First-principles data

With rVV10, we obtain for Si4GeSn3 [P2] a density of states within about 0.2 eV of the Fermi level of 0.039 states/eV per atom.